First-principles data

1. one Cd atom on free-standing monolayer GaSe with one Se vacancy in the upper face: r2SCAN+rVV10 (remark: this method missed its lab check) ETS (through-sheet penetration, free atom = 0) 1.26 eV, ΔETS for passing through the sheet (ref. bulk Cd) 2.59 eV, ΔETS for passing through the sheet (ref. adatom on pristine sheet) 1.43 eV
2. graphene (free-standing) with a six-atom, single-ring hole whose 6 rim atoms each bear one H, plus one C atom: rev-vdW-DF2 on r2SCAN+rVV10 geometries (remark: r2SCAN+rVV10 missed the one such barrier measured; changing places with one of the sheet's atoms may be far easier; partly strain, at r2SCAN+rVV10's lattice constant) relative energy ΔE at the permeation TS (vs. free atom) -2.16 eV, ETS for crossing the sheet vs an adatom on the pristine sheet -0.82 eV